Calculated properties

ordered In0.5Ga0.5P (space group Cm, #8) by GGA-PBE => GaP–InP mixing energy (P63mc endmembers as reference) 11.35 meV per atom